Simulation summary

Q: What does DFT (PBEsol) give for Co₇Mo₃W₂Ti (space group #160)?
A: The enthalpy of formation is -0.12 eV per atom.

Task: estimate the revTPSS result for Pb3P4 (space group P-43m).
Answer: enthalpy of formation 0.44 eV per atom

Task: estimate the HSE06+D3(BJ) result for Ti3S3Se2Te (space group P3m1) (remark: doubtful: it includes the strain energy of another functional's geometry).
Answer: enthalpy of formation -1.18 eV per atom

Q: What does RPA@r2SCAN give for Rh₂ScLaTe₂ (space group #115)?
A: The enthalpy of formation is -1.11 eV per atom.

Task: estimate the r2SCAN+rVV10 result for Ni₃Pt₃Co₂ (space group #6) (remark: doubtful: it includes the strain energy of another functional's geometry).
Answer: enthalpy of formation -0.10 eV per atom

Task: estimate the vdW-DF-C09 result for GaCd₂LiS₄ (space group #121).
Answer: enthalpy of formation -0.93 eV per atom

Q: What does DFT-LDA give for CuPdSrGe₂ (space group #119) (remark: doubtful: it includes the strain energy of another functional's geometry)?
A: The enthalpy of formation is -0.57 eV per atom.

Q: What does r2SCAN meta-GGA give for Zn₄CdMg₂O₇ (space group #160)?
A: The enthalpy of formation is -1.92 eV per atom.

Q: What does r2SCAN meta-GGA give for NiPt₅Fe₄ (space group #123)?
A: The enthalpy of formation is -0.30 eV per atom.

Task: estimate the SevenNet-l3i5 (machine-learned potential) result for Ni₂AgSbTe₄ (space group #121).
Answer: enthalpy of formation -0.07 eV per atom

Task: estimate the SOGGA result for Ni₃PtS₆ (space group #148) (R3̄ chemical order, 50% hetero-pairs) (remark: doubtful: it includes the strain energy of another functional's geometry).
Answer: enthalpy of formation -0.37 eV per atom

Task: estimate the SevenNet-0 (machine-learned potential) result for InBNSb (space group #156) (remark: doubtful: it relaxed to a cell whose proportions differ from the given one's by over 8%).
Answer: enthalpy of formation 0.30 eV per atom

Task: estimate the DFT (PBEsol) result for Cu₃LiNa₂C₆ (space group #155).
Answer: enthalpy of formation 0.44 eV per atom

Q: What does PET-OMat-S (machine-learned potential) give for TiZnCu₂S₂Se₂ (space group #1)?
A: The enthalpy of formation is -0.67 eV per atom.

Q: What does r2SCAN meta-GGA give for PtSnSr₂O₆ (space group #225)?
A: The enthalpy of formation is -2.04 eV per atom.

Q: What does AM05 give for Sc4Ir3Pd (space group Cmmm) (remark: doubtful: it includes the strain energy of another functional's geometry)?
A: The enthalpy of formation is -0.94 eV per atom.

Q: What does PET-OMAD-S (machine-learned potential) give for V4Al3 (space group I4/mmm)?
A: The enthalpy of formation is -0.15 eV per atom.

Q: What does DFT (PBEsol) give for Pb₃O₂Br₂ (space group #12)?
A: The enthalpy of formation is -1.04 eV per atom.
In experiments on Pb3O2Br2 (Pnma), the formation enthalpy is -738.06 kJ/mol.

Task: estimate the r2SCAN-L result for VAg₃Sc₃S₈ (space group #166) (remark: doubtful: it includes the strain energy of another functional's geometry).
Answer: enthalpy of formation -1.25 eV per atom

Task: estimate the PET-MAD-S 1.6 (machine-learned potential) result for Hg4Te2SSe (space group Cm).
Answer: enthalpy of formation -0.20 eV per atom

Q: What does HSE06 hybrid DFT give for Mn₂HfBa₃O₉ (space group #156)?
A: The enthalpy of formation is -2.65 eV per atom.

Q: What does DFT-LDA give for SiC (space group #194) (remark: doubtful: it includes the strain energy of another functional's geometry)?
A: The enthalpy of formation is 0.34 eV per atom.
In the lab, SiC (β, cubic, F-43m) shows a formation enthalpy of -65.3 kJ/mol (298 K).

Task: estimate the r2SCAN meta-GGA result for CuMoF6 (space group R-3).
Answer: enthalpy of formation -2.38 eV per atom

Task: estimate the r2SCAN meta-GGA result for In₃Sc₄Te (space group #65).
Answer: enthalpy of formation -0.51 eV per atom

Task: estimate the vdW-DF2 result for CoMg₂Ca (space group #63).
Answer: enthalpy of formation -0.09 eV per atom

Q: What does MACE-MPA-0 (machine-learned potential) give for In₃Cu₄Ag (space group #156)?
A: The enthalpy of formation is 0.21 eV per atom.

Task: estimate the DFT-LDA result for Pt2Mo-type Ni₂V (remark: doubtful: it includes the strain energy of another functional's geometry).
Answer: enthalpy of formation -0.28 eV per atom

Q: What does PET-OMat-S (machine-learned potential) give for CsGeS3 (space group P-1)?
A: The enthalpy of formation is -0.68 eV per atom.

Task: estimate the SCAN+rVV10 result for ordered Hf₀.₅Ti₀.₅Se₂ (space group #12) (remark: doubtful: it includes the strain energy of another functional's geometry).
Answer: enthalpy of formation -1.36 eV per atom

Q: What does r2SCAN meta-GGA give for WCr4Mo2 (space group R-3m)?
A: The enthalpy of formation is 0.24 eV per atom.

Task: estimate the mBEEF result for Ba3SrCu2O6 (space group C2) (remark: doubtful: it includes the strain energy of another functional's geometry).
Answer: enthalpy of formation -2.22 eV per atom

Q: What does r2SCAN meta-GGA give for Ni₃ZnO₄ (space group #223)?
A: The enthalpy of formation is -1.12 eV per atom.